{"formula": "PbGeSi4N8", "sg": "R3m", "xc": "GFN1-xTB (tight binding)", "remark": "without LO-TO splitting", "highest phonon wavenumber at q = 0 (without LO–TO splitting) [1/cm]": 711}
{"formula": "Sn2Ge2SSe3", "sg": "Pm", "case": "+2.4% isotropic strain within the (001) plane", "xc": "rev-vdW-DF2", "harmonic average of the effective mass of holes over crystal directions [m_0]": 0.295, "strain energy [meV/atom]": 6.298, "average in-plane stress (tensile positive) [GPa]": 1.653}